HSE06 ΔSCF on r2SCAN geometries predicts that a metal with a share of the trapped electrons at interstitial H (charge -1; with two electrons trapped on metals) in amorphous oxide with a metal composition of In:Ga:Zn = 1:3:6 (remark: not checked against measurements; a learned potential made the glass; without the cell's charged background, about 0.2 eV higher per unit of positive charge; some sites may ionize in a larger cell; most sites include a lasting rearrangement of the glass; most sites are probably less stable than at charge +1) has a core-level Zn 2p binding-energy shift (relative to its element's mean in the defect-free film, lowest of 29 sites where that is Zn) of -1.30 eV and a core-level Zn 2p binding-energy shift (relative to its element's mean in the defect-free film, highest of 29 sites where that is Zn) of 0.41 eV.
r2SCAN with a full core hole predicts that an O atom (neighbours Ga at 1.82 Å (which has 4 O), Ga at 1.93 Å (5 O), Zn at 1.97 Å (4 O)) in amorphous oxide of Ga and Zn in the atomic ratio 1:1 (quenched sample no. 6, free of defects, convolved with a 1 eV broadening function, energies calibrated on the observed peak of ZnO) (remark: such values missed their lab check; a learned potential made the glass) has an onset of the O K-edge absorption (where the cross-section reaches 0.25 Mb) of 532.30 eV, a centroid of the O K-edge absorption (over 528 to 548 eV) of 538.89 eV, a peak energy of the O K-edge absorption (1st of 4 peaks) of 534.2 eV, a peak energy of the O K-edge absorption (2nd of 4 peaks) of 536.3 eV, a peak energy of the O K-edge absorption (3rd of 4 peaks) of 538.6 eV and a peak energy of the O K-edge absorption (4th of 4 peaks) of 543.0 eV.